DFT results

formula & space group & functional & result \\
\hline
intermetallic Rh$_{2}$NiCuAl$_{4}$ & Amm2 & PBEsol & atomic volume 12.8 Å^3/atom \\
NaMoGa$_{2}$F$_{6}$ (sodium molybdenum gallium fluoride) & Fm$\bar{3}$m & sX-LDA & calculated energy band gap 2.56 eV \\